DFT results

formula & case & theory & remark & lower bound on log10 of the TiN(100):SiO2 uptake-rate ratio at 250 °C & upper limit of the common logarithm of the ratio of the uptake rate on the (100) surface of TiN to that on SiO2 at 250 °C \\
\hline
bare TiN(100) vs. a-SiO2, σ(OH) = 4.1 nm⁻² & initial uptake of MoOCl4 after the inhibitor ethanol (100 Pa; a full layer wherever it stays), precursor at 10 Pa & transition-state theory on r2SCAN+rVV10 (no better than guessing on published processes) & this method missed its lab check on sticking probabilities; first steps on ideal surfaces, not a film's selectivity; one patch of a glass that a learned potential made; the limits are for a further step that takes 1 s or no time; the slab has a lower form; this approach missed its lab check on selectivity; uptake on TiN(100) is rough & -2.1 & 1.2 \\